Relaxed structures from a DFT study of the reaction Al(C2H5)3* → Al(C2H5)2* + C2H5* on Al-terminated Al3Ti(110) precovered with 7.1 Br per nm²

They can include metastable forms and reference structures, such as a clean host or a free molecule. Learned potentials proposed many of the starting structures, and made any amorphous part.

A slab (Al66Br10Ti18), relaxed in rev-vdW-DF2 with the first 48 atoms held:
94
Lattice="10.842 0 0 -2.7105 12.9145 0 0 0 27.5" pbc="T T F"
Al 1.355 2.152 6
Al 4.066 2.152 6
Al 6.776 2.152 6
Al 9.487 2.152 6
Al -1.355 6.457 6
Al 1.355 6.457 6
Al 4.066 6.457 6
Al 6.776 6.457 6
Al -1.355 10.762 6
Al 1.355 10.762 6
Al 4.066 10.762 6
Al 6.776 10.762 6
Al 0 0 7.355
Ti 2.711 0 7.355
Al 5.421 0 7.355
Ti 8.132 0 7.355
Ti 0 4.305 7.355
Al 2.71 4.305 7.355
Ti 5.421 4.305 7.355
Al 8.132 4.305 7.355
Al 0 8.61 7.355
Ti 2.711 8.61 7.355
Al 5.421 8.61 7.355
Ti 8.131 8.61 7.355
Al 1.355 2.152 8.71
Al 4.066 2.152 8.71
Al 6.776 2.152 8.71
Al 9.487 2.152 8.71
Al -1.355 6.457 8.71
Al 1.355 6.457 8.71
Al 4.066 6.457 8.71
Al 6.776 6.457 8.71
Al -1.355 10.762 8.71
Al 1.355 10.762 8.71
Al 4.066 10.762 8.71
Al 6.776 10.762 8.71
Ti 0 0 10.066
Al 2.711 0 10.066
Ti 5.421 0 10.066
Al 8.132 0 10.066
Al 0 4.305 10.066
Ti 2.71 4.305 10.066
Al 5.421 4.305 10.066
Ti 8.132 4.305 10.066
Ti 0 8.61 10.066
Al 2.711 8.61 10.066
Ti 5.421 8.61 10.066
Al 8.131 8.61 10.066
Al 1.377 2.146 11.419
Al 9.491 2.14 11.355
Al 4.087 2.17 11.362
Al 6.768 2.157 11.401
Al 1.34 6.412 11.422
Al 4.052 6.439 11.372
Al 6.774 6.464 11.392
Al -1.348 10.781 11.353
Al 1.334 10.762 11.407
Al 4.044 10.773 11.383
Al 6.782 10.775 11.393
Al 9.458 6.461 11.524
Ti 2.712 8.586 12.722
Ti 8.12 8.637 12.738
Ti 5.44 12.878 12.735
Al 8.115 4.216 12.849
Ti 0.011 4.292 12.78
Ti 5.44 4.325 12.819
Ti 0.016 12.911 12.813
Al 2.713 4.332 12.87
Al 0.019 8.613 12.913
Al 8.13 12.913 12.948
Al 5.422 8.66 12.952
Al 2.737 12.886 12.96
Al -1.425 10.668 13.922
Al 4.012 2.094 13.962
Al 9.556 2.161 14.007
Al 6.839 2.07 14.09
Al 4.205 6.489 14.06
Al 6.956 6.484 14.069
Al 1.471 10.69 14.099
Al 4.125 10.792 14.104
Al 6.771 10.785 14.148
Al 1.368 2.174 14.201
Al 1.479 6.589 14.197
Br -0.368 5.38 15.153
Al 8.337 8.447 15.477
Br -0.167 11.905 15.641
Br 5.218 3.358 15.7
Br 8.418 1.779 16.159
Br 3.018 6.385 16.242
Br 3.113 10.605 16.306
Br 1.484 2.321 16.553
Br 7.061 6.484 16.566
Br 6.935 10.273 16.601
Br -0.66 8.485 16.915
